Simulation summary

According to LDA, rhombohedral Bi2 Ca1 O6 Zr1 (R3) (P = 3 GPa) has a mean atomic volume of 14 Å³ per atom.

According to mBEEF, monoclinic Pb1 S4 Sr2 Zn1 (P2/m) has a formation energy per atom of -1.4 eV per atom.